amorphous InGaZnO4 generated with a cooling rate of 270 K/ps, Ga atom (bonded to 4 O; 2.60 Å from the defect) at interstitial H (charge +1; as a hydroxyl; nearest metals Zn at 2.5 Å, Ga at 2.6 Å, In at 2.6 Å, Zn at 2.9 Å and In at 3.1 Å) / HSE06 on r2SCAN geometries (remark: such values missed their lab check; a learned potential made the glass; the sign means little, as η is near 1) / ⁷¹Ga quadrupole coupling constant (C_Q): -22.3 MHz